| formula | space group | case | theory | remark | result |
|---|---|---|---|---|---|
| bare W(110) | - | surface W atom (bonded to H and 10 W; level with the adsorbate-free surface's top heavy atom; one of 2 alike) beside the adsorbed product of the step NH3 → NH2* + H* (NH3 dissociates at a bond to H), coverage 0.88 per nm² | r2SCAN on r2SCAN+rVV10 geometries | the product may have lower forms | Bader charge of W (ground state) 0.13 e; Bader charge of W (with the core hole, counting its charge) -0.44 e |
| InGaZnO$_{4}$ (IGZO) | P2/m | O-O pair (O$_{\mathrm{i}}$–O$_{\mathrm{i}}$), ordered cations, spin moment of 0 μB in the +2 charge state and 1 μB in the +1 charge state, with the +2 state in a metastable geometry | HISS | a lower electronic state was found; one charge is never the lowest (negative U); the pair isn't bound at some charges; one vibration describes it poorly; such values missed their lab check | Huang Rhys factor (charge +2, from the geometry of charge +1) 46; effective phonon energy (charge +2, along the +2/+1 configuration coordinate) 38 meV; effective phonon energy (charge +1, along the +2/+1 configuration coordinate) 38 meV |
| S-decorated O vacancy near the interface of amorphous La$_{2}$O$_{3}$ on amorphous SiO$_{2}$ | - | 0.5 angstroms inside the La$_{2}$O$_{3}$ (amorphous) from interface 1 | r²SCAN | one site in one model; shallow levels aren't counted; includes a wider rearrangement of the stack; its depth differs with its charge | stable charge with the Fermi level at the VBM of amorphous La2O3 2 e; stable charge with the Fermi level at the CBM of amorphous La2O3 -2 e |
| additional F atom in a-Ta$_{4}$N | - | mean across simulation cells, at the energetically most favorable site | r²SCAN | a most stable site has a host atom moved to another place, and a lower one may have been missed; a learned potential made the glass | distance from F to the nearest host atom 2.10 Å; coordination number of F 3.3 |
| gaseous SbCl2(OtBu)⁺ | - | doublet, cation of: (tert-butoxo)dichloroantimony | ωB97X-D3(BJ) | the ion is at best metastable | Hirshfeld charge on the Sb atom 0.67 e; least positive Hirshfeld charge on one Cl atom -0.07 e; most positive Hirshfeld charge on one Cl atom -0.06 e; Hirshfeld charge on the tert-butoxo ligand 0.47 e; Hirshfeld spin population on the Sb atom 0.03; lowest Hirshfeld spin population on one Cl atom 0.00 |
| pyridine adsorbed on fluorinated α-Al2O3(1-102), with 8.2 terminal F and 8.2 bridging F per nm² | - | molecular adsorbate, areal density 0.82 nm⁻² | r2SCAN+rVV10 | not checked against measurements; the surface is metastable, as it has a lower form; a bond of the surface opens | adsorption energy (negative if bound) -2.62 eV |
| zincblende indium phosphide | - | S-P pair (SP–PIn), charge +1, C3v symmetry, local vibrational mode: the 3rd highest of 6 found about its light atoms, 2-fold degenerate, in a phonon gap | PBEsol at r2SCAN's lattice | its lab check passed, but had no case like this; further local modes may be missing | harmonic wavenumber (64-site cell, one k-point) 273 cm-1 |
| amorphous Si$_{3}$N$_{4}$ with surface NH$_{2}$ (4.3 nm⁻²) and NH (4.3 nm⁻²) | - | gain peak (mostly the N-H stretch of weakly hydrogen-bonded NH bonded to two Si) in the infrared difference spectrum (after less before, reacting groups only, field normal to the surface, 20 cm-1 line width) of the step N-H* + Hf(NMe2)4 → N-Hf(NMe2)3* + HNMe2, 1.2 nm² supercell | r2SCAN+rVV10 | not checked against measurements; one small patch, and a learned potential made the glass; the product may have lower forms | infrared intensity gained (per cell, as that of one line of the same height) 15 km/mol |
| amorphous InGaZnO_x (In/Ga/Zn molar ratio 3/2/1) | - | O atom (bonded to 3 In and 1 Ga at 1.87 to 2.37 Å), defect-free, melt-quenched sample 6 | LAK on r2SCAN geometries | such values missed their lab check; a learned potential made the glass | quadrupole coupling C_Q of ¹⁷O 2.80 MHz |
| aqueous cleavage of the Si-C bond of Si(OH)F2-CH2SiH3 (a cluster model of SiC or SiCO) by HF with H3O⁺ | - | with 3 extra water molecules treated explicitly, 1 mol L⁻¹ preassembled etchant, via an associative pathway | ωB97M-V/SMD//B3LYP-D4 | this method missed its lab check | electronic energy of the reactant complex relative to the separated reactants -34.3 kJ/mol; electronic energy of the first transition state relative to the separated reactants (Si-F forms and H transfer) -19.4 kJ/mol; electronic energy of the intermediate relative to the separated reactants (adduct) -38.2 kJ/mol; electronic energy of the second transition state relative to the separated reactants (Si-O forms, Si-C breaks and H transfer) 77.2 kJ/mol; electronic energy of the product complex relative to the separated reactants -113.2 kJ/mol |
| H-decorated V_Si near the Si$_{2}$N$_{2}$O/Si(001) interface | - | in the silicon, 3.5 Å away from interface 1 | HISS | one site in one model; a broken-symmetry spin state; not checked against measurements | passivation reaction energy (negative if exothermic) exchanging atoms with H2 molecules (Fermi level at mid-gap of Si) -1.11 eV |
| Al2O3 on Al0.25Ga0.75N(0001) | - | O atom (bonded to 3 Al at 1.73 to 1.94 Å; 1.9 Å from the defect's centre; 4.2 Å into the amorphous Al2O3 from the interface at the Ga face (0001) of Al0.25Ga0.75N) at an O vacancy (charge 0; 2.7 Å into the amorphous Al2O3 from the interface at the Ga face (0001) of Al0.25Ga0.75N) in a stack | HSE06 ΔSCF | atoms' shifts narrowly missed their lab check; one small model of the interface; the glass has partly ordered; atoms move off their sites | core-level O 1s binding-energy shift (relative to the same atom without the defect) 0.77 eV |
| bilayer van der Waals heterostructure of MgBr$_{2}$ on ZrSe$_{2}$ in the antiparallel AbC BaC configuration | - | bottom-up stacking notation, uppercase anions, strained into a commensurate 1×1 cell | rev-vdW-DF2 with spin-orbit coupling | not checked against measurements | valence band maximum relative to the vacuum above (at Γ) -5.551 eV; share of the valence band maximum on layer 1 from the bottom 100 %; share of the valence band maximum on layer 2 from the bottom 0.00 %; conduction band minimum relative to the vacuum above (at M) -5.227 eV; share of the conduction band minimum on layer 1 from the bottom 100 %; share of the conduction band minimum on layer 2 from the bottom 0.00 % |
| bare Ru(0001) | - | band of the C-H stretch of CH3 bonded to C (the higher in wavenumber of 2 such; 2 modes per cell) at the reacting site after the step SiH3(NiPr2) → SiH3* + NiPr2*, 1.0 nm² cell | r2SCAN+rVV10 | such values missed their lab check in r2SCAN+rVV10; the product may have lower forms | harmonic wavenumber (intensity-weighted mean) 3043 cm-1; anharmonic wavenumber (Morse estimate) 2913 cm-1; harmonic wavenumber with D in place of H 2229 cm-1 |
| aqueous-phase reaction Si(OSiH$_{3}$)$_{2}$F-OSiH$_{3}$ + H2O (+ CH3COOH) breaking the Si-O bond (cluster model of SiO$_{2}$) | - | 1 M etchant, 3 more waters treated explicitly, associative channel, distinct from the lowest-lying path found | ωB97M-V/C-PCM//B3LYP-D4 | this method missed its lab check | Gibbs energy barrier at 25 °C (largest rise from the reactants or any minimum reached first) 70.8 kJ/mol |
| GaAlAs$_{2}$ (space group P-4m2) with 12.5% of the Al atoms replaced by Cd (1.4×10²¹ cm⁻³) | - | chemically ordered alloy, periodic neutral impurities, r2SCAN lattice of the undoped host, spin-orbit coupling neglected | LAK on r2SCAN geometries | not checked against measurements | shift of the valence band edge on doping (aligned at the host's cores) 0.215 eV; spectral weight kept by the valence band edge 85 %; share of the valence band edge on Cd 5.7 %; shift of the conduction band edge on doping (aligned at the host's cores) 0.068 eV; spectral weight kept by the conduction band edge 97 %; share of the conduction band edge on Cd 0.5 % |
| SiO$_{2}$ on (1-100) 4H-SiC | - | C atom (bonded to 4 Si at 1.84 to 1.92 Å; 3.1 Å from the defect's centre; 1.9 Å into the 4H-SiC from the interface) at a C vacancy (charge +2; 3.7 Å into the 4H-SiC from the interface) in a stack | r2SCAN ΔSCF on HSE06 geometries | atoms' shifts narrowly missed their lab check; one small model of the interface | core-level C 1s binding-energy shift (relative to the mean line inside the 4H-SiC without the defect) 1.21 eV |
| Pd2Si | P-62m | Pt migration by the vacancy mechanism, on Pd's site, paired with a vacancy of Pd | r²SCAN | not checked against measurements | solute-vacancy binding energy (positive if they attract) 0.10 eV |
| diamond cubic Si | Fd-3m | Au on Si's site next to interstitial Na, charge -1, spin 1/2, about C1 symmetry, nucleus: Si with 3 Si at 2.34 to 2.42 Å, 1 Au at 2.50 Å and 1 Na at 2.77 Å, with the most spin | PBEsol on HSE06 geometries | - | net spin on the atom (in its Voronoi cell) 0.206 electrons |
| bare (100)-oriented copper surface | - | Si atom (bonded to 2 N and 2 C) of intact adsorbed SiMe2(NMe2)2, at a coverage of 0.99/nm² | r2SCAN ΔSCF on r2SCAN+rVV10 geometries | its lab check passed, but had no case like this; the hole is probably overscreened in this small cell | core-level Si 2p3/2 binding energy (from the Fermi level, calibrated to one measured line) 102.01 eV |
| MgZnO2 (Pmc21) with Mo on 12.5% of the Zn sites (2.6×10²¹ cm⁻³) | - | ordered alloy, periodic array of neutral dopants, at the undoped r2SCAN lattice, site symmetry m, no spin-orbit coupling | HSE06 on r2SCAN geometries | not checked against measurements; the host is distorted throughout the cell; another form is close in energy, and other methods may prefer it; the valence band edge is ill-defined | mean energy of the second-lowest minority-spin Mo d level in the conduction band (above the valence band edge) 7.56 eV; bottom of the second-lowest minority-spin Mo d level in the conduction band (above the valence band edge) 7.11 eV; top of the second-lowest minority-spin Mo d level in the conduction band (above the valence band edge) 8.38 eV; filling of the second-lowest minority-spin Mo d level in the conduction band 0.0 %; share on Mo of the second-lowest minority-spin Mo d level in the conduction band 44 % |
| the aqueous cleavage of the In-P bond of In(OH)2(H2O)-PH2 (a cluster model of InP) by water | - | 4 further explicit waters, in pure water, hydrolysis | r2SCAN-D4/SMD//B3LYP-D4 | this method missed its lab check; includes the metal's uptake of water; the metal may hold too few waters | Gibbs energy of the reactant complex relative to the separated reactants (25 °C) -21.6 kJ/mol; Gibbs energy of the intermediate relative to the separated reactants (with the bond whole and no new group other than water on the metal, 25 °C) 13.1 kJ/mol |
| rutile titanium dioxide | - | Tc on the Ti site (TcTi), charge +1, spin 1, about C2 symmetry, nucleus: O with 1 Tc at 1.85 Å and 2 Ti at 2.08 Å, 1.85 Å from the atom with the most spin | r2SCAN on HSE06 geometries | in a test radical the isotropic part was over 25% off the all-electron value | isotropic ¹⁷O hyperfine coupling a -2.33 MHz; axial ¹⁷O hyperfine coupling b (A∥ = a + 2b) -6.73 MHz |
| oxygen vacancy in amorphous In–Ga–Zn–O (In:Ga:Zn = 2:1:1) | - | 171-atom model no. 7 | HISS | a learned potential made the glass; not checked against measurements; corrected for the glass's own relaxation | long-range migration barrier from the deepest site (charge +2) 1.60 eV |
| 4H-silicon carbide | P6$_{3}$mc | S-B pair (SC–BSi), 4H polytype, charge 0, spin 1/2, on the hexagonal site of C and the hexagonal site of Si, about Cs symmetry, nucleus: S with 1 B at 2.09 Å and 3 Si at 2.18 to 2.23 Å, part of the defect, 2.23 Å from the atom with the most spin | DD-PBE0 on HSE06 geometries | the cell is far too small for this state; sensitive to the k-mesh; the isotropic part lacks core polarization | isotropic ³³S hyperfine coupling a 52.0 MHz; axial ³³S hyperfine coupling b (A∥ = a + 2b) 1.61 MHz |
| BCl$_{2}$(NiPr$_{2}$)(g) dissociating to BCl$_{2}$(g) and NiPr$_{2}$(g) | - | - | r2SCAN-D4//ωB97X-D3(BJ) | not checked against measurements | bond dissociation energy at 0 K 4.78 eV |
| the reaction Ta(CH3)3Cl2* → Ta(CH3)3Cl* + Cl* on Si-terminated TaSi2(10-12) precovered with 6.5 I per nm² | - | 1.53 nm² cell | RPBE//rev-vdW-DF2 | the surface itself rearranges; an adsorbed state may be short-lived; the saddle has no imaginary mode on a rigid slab; the layer rearranges into a higher form than its reference, and a lower one may exist; the search may have missed a lower arrangement of the layer; the saddle is mainly another motion than the bond's breaking; the reactant is unbound in this method, so this means little | activation barrier from the adsorbed reactant 2.70 eV |
| 4-atom nickel cluster supported on monolayer PtSe$_{2}$ in the 1T phase | - | lowest-energy structure found, unreacted with the surface | rev-vdW-DF2 | the same calculation in r2SCAN+rVV10 missed its lab check; rests on an intact structure that is metastable against reacting with the surface | binding energy per atom against isolated adatoms (positive if bound) 0.23 eV; energy to detach one atom as an isolated adatom 0.30 eV; energy per atom relative to the bulk metal 1.69 eV; energy to split into adsorbed clusters of 2 and 2 atoms 0.70 eV |
| Ge–Si bond cleavage in GeH(OH)$_{2}$-SiH$_{3}$ (a cluster model of SiGe) by aqueous F⁻ in the presence of NH$_{4}$⁺ | - | with 3 extra water molecules treated explicitly, 1 mol L⁻¹ preassembled etchant, via an associative pathway | ωB97M-V/SMD//B3LYP-D4 | this method missed its lab check | electronic energy of the product complex relative to the separated reactants -30.9 kJ/mol |
| amorphous Ga-Zn oxide (Ga:Zn = 1:1) | - | Zn atom (bonded to 4 O at 1.97 to 2.05 Å), defect-free, quenched sample 6 | r2SCAN with semicore states | such values missed their lab check; a learned potential made the glass | quadrupole coupling C_Q of ⁶⁷Zn -14.8 MHz |
| α-quartz SiO2(10-10) with 7.6 vicinal silanols per nm², after adsorbing 6.1 HCl per nm² | - | 1.31 nm² cell | HSE06//r2SCAN+rVV10 | - | shift of the vacuum level from the unmodified surface (against the potential deep in the slab) 0.73 eV |
| amorphous Ga-Zn oxide (Ga:Zn = 2:1) | - | Zn atom (bonded to 4 O at 1.90 to 1.97 Å), defect-free, quenched sample 8 | r2SCAN with semicore states | such values missed their lab check; a learned potential made the glass | quadrupole coupling C_Q of ⁶⁷Zn 19.5 MHz |